Q: What does transition-state theory on HSE06-D3(BJ)//r2SCAN+rVV10 give for the reaction [C5H9O2]* + MoCl5 → Cl* + [C5H9O2]MoCl4 at a full inhibitor layer of pivalic acid (bound by tBuCOOH + NH2* → C5H9O2* + NH3; 3.4 per nm²), less one molecule per cell, on a-Si3N4 slab terminated by NH2 (4.3 nm⁻²) and NH (4.3 nm⁻²) (1.16 nm² supercell, gas pressure 10 Pa) (remark: not checked against measurements; its edge-sharing tetrahedra may be unusually reactive; its electronic state is in doubt; one patch of a glass that a learned potential made; the slab has a lower form; with estimated vibrations)?
A: The common logarithm of the net per-site reaction rate in s⁻¹ at 250 °C, competition from other reactions ignored is -21.5, the common logarithm of the net per-site reaction rate in s⁻¹ at 400 °C, competition from other reactions ignored is -17.2 and the common logarithm of the net per-site reaction rate in s⁻¹ at 550 °C, competition from other reactions ignored is -14.4.

Task: estimate the transition-state theory on rev-vdW-DF2//r2SCAN+rVV10 result for the reaction [C4H10O3P]* + Mo(CO)6 → [C4H10O3P]Mo(CO)5* + CO at a full inhibitor layer of butylphosphonic acid (bound by BuPO3H2 + OH* → PC4H10O3* + H2O; 3.4 per nm²), less one molecule per cell, on amorphous SiO2 with 4.1 OH per nm² (1.45 nm² cell, gas at 10 Pa) (remark: not checked against measurements; an unconfirmed saddle; one patch of a glass that a learned potential made; the separated products may be too high; the slab has a lower form; with estimated vibrations).
Answer: common logarithm of the net per-site reaction rate in s⁻¹ at 150 °C, competition from other reactions ignored -7.2, common logarithm of the net per-site reaction rate in s⁻¹ at 250 °C, competition from other reactions ignored -5.9 and common logarithm of the net per-site reaction rate in s⁻¹ at 350 °C, competition from other reactions ignored -4.9

Q: What does transition-state theory on ωB97M-V//r2SCAN+rVV10 give for the reaction O-[C5H13O2Si]* + HfCp(NMe2)3 → O-Hf(C5H5)(NMe2)2* + [C5H13O2Si]NMe2* (HfCp(NMe2)3 = (cyclopentadienyl)tris(dimethylamido)hafnium) at a full inhibitor layer of trimethoxy(propyl)silane (bound by Si(nPr)(OMe)3 + H* → SiC5H13O2* + CH4O; 2.5 per nm²), less one molecule per cell, on a-HfO2 with an OH site density of 6.7 sites/nm² (1.19 nm² supercell, gas pressure 10 Pa) (remark: not checked against measurements; a by-product's leaving isn't counted; a higher saddle may lie on the way; an unconfirmed saddle; one patch of a glass that a learned potential made; other bonds change too; the product can fall back, so it assumes a further step that takes 1 s; with estimated vibrations)?
A: The common logarithm of the net per-site reaction rate in s⁻¹ at 150 °C, competition from other reactions ignored is -15.1, the common logarithm of the net per-site reaction rate in s⁻¹ at 250 °C, competition from other reactions ignored is -15.7 and the common logarithm of the net per-site reaction rate in s⁻¹ at 350 °C, competition from other reactions ignored is -16.1.

Q: What does transition-state theory on optB88-vdW//r2SCAN+rVV10 give for the reaction [C5H6O2]H* + RuCpEt(CO)2 → [C5H6O2]Ru(C5H5)(CO)2* + C2H6 (RuCpEt(CO)2 = dicarbonyl(cyclopentadienyl)(ethyl)ruthenium) at a full inhibitor layer of acetylacetone (enol) (bound by Hacac → C5H7O2* + ½ H2; 2.5 per nm²) on clean Ru(0001) (1.57 nm² supercell, gas pressure 10 Pa) (remark: not checked against measurements; an upper limit; assumes that the by-product leaves freely; the final products' energy is unknown; with estimated vibrations)?
A: The common logarithm of the net per-site reaction rate in s⁻¹ at 150 °C, competition from other reactions ignored is -16.3, the common logarithm of the net per-site reaction rate in s⁻¹ at 250 °C, competition from other reactions ignored is -13.8 and the common logarithm of the net per-site reaction rate in s⁻¹ at 350 °C, competition from other reactions ignored is -12.0.

Task: estimate the transition-state theory on optB88-vdW//r2SCAN+rVV10 result for the reaction [C2H6N]* + Ru(EtCp)2 → EtCp* + [C2H6N]Ru(EtCp) (Ru(EtCp)2 = bis(ethylcyclopentadienyl)ruthenium) at a full inhibitor layer of bis(dimethylamino)dimethylsilane (bound by SiMe2(NMe2)2 → SiC4H12N* + C2H6N*; 1.1 per nm²), less one molecule per cell, on bare TiN(100) surface (1.78 nm² supercell, gas pressure 10 Pa) (remark: not checked against measurements; from a constrained structure, not a true saddle; the separated products may be too high; with estimated vibrations).
Answer: common logarithm of the net per-site reaction rate in s⁻¹ at 150 °C, competition from other reactions ignored -22.9, common logarithm of the net per-site reaction rate in s⁻¹ at 250 °C, competition from other reactions ignored -17.9 and common logarithm of the net per-site reaction rate in s⁻¹ at 350 °C, competition from other reactions ignored -14.5

Task: estimate the transition-state theory on r2SCAN+rVV10 result for the reaction Hf(NMe2)4 → Hf(NMe2)3* + NMe2* (Hf(NMe2)4 = tetrakis(dimethylamido)hafnium) at a full inhibitor layer of butylamine (bound by BuNH2 → C4H10N* + ½ H2; 6.1 per nm²) on bare Cu(111) (1.48 nm² cell, gas at 10 Pa) (remark: not checked against measurements; a surface atom is drawn up, over an unknown barrier; from a constrained structure, not a true saddle; its electronic state is in doubt; the final products' energy is unknown; with estimated vibrations).
Answer: common logarithm of the net per-site reaction rate in s⁻¹ at 150 °C, competition from other reactions ignored -48.7, common logarithm of the net per-site reaction rate in s⁻¹ at 250 °C, competition from other reactions ignored -40.4 and common logarithm of the net per-site reaction rate in s⁻¹ at 350 °C, competition from other reactions ignored -34.8

Task: estimate the transition-state theory on optB88-vdW//r2SCAN+rVV10 result for the reaction SiMe3(NEt2) → SiMe3* + NEt2* (SiMe3(NEt2) = (diethylamino)trimethylsilane) on a-Al2O3 with an OH site density of 7.2 sites/nm² (1.11 nm² supercell, gas pressure 10 Pa) (remark: r2SCAN+rVV10 missed its lab check on sticking probabilities; one patch of a glass that a learned potential made; the product can fall back, so it assumes a further step that takes 1 s; the slab has a lower form; with estimated vibrations).
Answer: common logarithm of the net per-site reaction rate in s⁻¹ at 150 °C, competition from other reactions ignored -9.5, common logarithm of the net per-site reaction rate in s⁻¹ at 250 °C, competition from other reactions ignored -8.4, common logarithm of the net per-site reaction rate in s⁻¹ at 350 °C, competition from other reactions ignored -8.9 and common logarithm of the net per-site reaction rate in s⁻¹ at 450 °C, competition from other reactions ignored -10.0

Q: What does transition-state theory on optB88-vdW//r2SCAN+rVV10 give for the reaction Mo(CO)6 → Mo(CO)5* + CO* at a full inhibitor layer of octylphosphonic acid (bound by OctPO3H2 → PC8H18O3* + ½ H2; 5.4 per nm²) on clean W(110) (1.48 nm² supercell, gas pressure 10 Pa) (remark: not checked against measurements; from a constrained structure, not a true saddle; the final products' energy is unknown; the inhibitors move aside, over an unknown barrier; with estimated vibrations)?
A: The common logarithm of the net per-site reaction rate in s⁻¹ at 150 °C, competition from other reactions ignored is -108.4, the common logarithm of the net per-site reaction rate in s⁻¹ at 250 °C, competition from other reactions ignored is -88.2 and the common logarithm of the net per-site reaction rate in s⁻¹ at 350 °C, competition from other reactions ignored is -74.4.

Q: What does transition-state theory on optB88-vdW//r2SCAN+rVV10 give for the reaction C4H9S* + H2 → BuSH + H* at a full inhibitor layer of butanethiol (bound by BuSH + OH* → C4H9S* + H2O; 4.1 per nm²) on OH-terminated a-WO3 (4.1 OH/nm²) as a model for tungsten native oxide (1.46 nm² supercell, gas pressure 10 Pa) (remark: r2SCAN+rVV10 missed its lab check on layers' densities and losses; one patch of a glass that a learned potential made; the loss may only thin the layer)?
A: The common logarithm of the net per-site reaction rate in s⁻¹ at 150 °C, competition from other reactions ignored is -15.5, the common logarithm of the net per-site reaction rate in s⁻¹ at 250 °C, competition from other reactions ignored is -12.1, the common logarithm of the net per-site reaction rate in s⁻¹ at 350 °C, competition from other reactions ignored is -9.7 and the common logarithm of the net per-site reaction rate in s⁻¹ at 450 °C, competition from other reactions ignored is -8.1.

Task: estimate the transition-state theory on HSE06-D3(BJ)//r2SCAN+rVV10 result for the reaction Ru(PhEt)(Et-chd·H)* + H2 → RuH(PhEt)* + Et-chd·H2 on Cu2O(100) with 5.6 bridging OH per nm² (a model of copper's native oxide), carrying the product of O-H* + Ru(PhEt)(Et-chd) → O-Ru(PhEt)(Et-chd·H)* (1.43 nm² cell, gas at 10 Pa) (remark: not checked against measurements; a lower path may exist; a spin crossing wasn't calculated; an unconfirmed saddle; its electronic state is in doubt; the path was followed in a higher electronic state; the saddle may be that of another motion; with estimated vibrations).
Answer: common logarithm of the net per-site reaction rate in s⁻¹ at 150 °C, competition from other reactions ignored -7.3, common logarithm of the net per-site reaction rate in s⁻¹ at 250 °C, competition from other reactions ignored -5.2, common logarithm of the net per-site reaction rate in s⁻¹ at 350 °C, competition from other reactions ignored -3.7 and common logarithm of the net per-site reaction rate in s⁻¹ at 450 °C, competition from other reactions ignored -2.6

Q: What does transition-state theory on HSE06-D3(BJ)//r2SCAN+rVV10 give for the reaction O-H* + Ru(tmm)(CO)3 → O-Ru(CO)3(tmm·H)* (Ru(tmm)(CO)3 = tricarbonyl(trimethylenemethane)ruthenium) at a full inhibitor layer of bis(dimethylamino)dimethylsilane (bound by SiMe2(NMe2)2 + H* → SiC4H12N* + C2H7N; 2.0 per nm²), less one molecule per cell, on amorphous TiO2 with 4.1 OH per nm² (1.46 nm² cell, gas at 10 Pa) (remark: not checked against measurements; one patch of a glass that a learned potential made; the product can fall back, so it assumes a further step that takes 1 s; with estimated vibrations)?
A: The common logarithm of the net per-site reaction rate in s⁻¹ at 150 °C, competition from other reactions ignored is -6.3, the common logarithm of the net per-site reaction rate in s⁻¹ at 250 °C, competition from other reactions ignored is -7.5 and the common logarithm of the net per-site reaction rate in s⁻¹ at 350 °C, competition from other reactions ignored is -8.5.

Q: What does transition-state theory on rev-vdW-DF2//r2SCAN+rVV10 give for the reaction [C4H9S]* + Mo(MeCp)(CO)2(NO) → [C4H9S]Mo(MeCp)(CO)(NO)* + CO (Mo(MeCp)(CO)2(NO) = dicarbonyl(methylcyclopentadienyl)(nitrosyl)molybdenum) at a full inhibitor layer of butanethiol (bound by BuSH → C4H9S* + ½ H2; 5.9 per nm²), less one molecule per cell, on clean Mo(110) (1.54 nm² supercell, gas pressure 10 Pa) (remark: not checked against measurements; from a constrained structure, not a true saddle; other bonds change too; the top may be a constrained point on the way into the layer; with estimated vibrations)?
A: The common logarithm of the net per-site reaction rate in s⁻¹ at 150 °C, competition from other reactions ignored is -25.2, the common logarithm of the net per-site reaction rate in s⁻¹ at 250 °C, competition from other reactions ignored is -20.8 and the common logarithm of the net per-site reaction rate in s⁻¹ at 350 °C, competition from other reactions ignored is -17.8.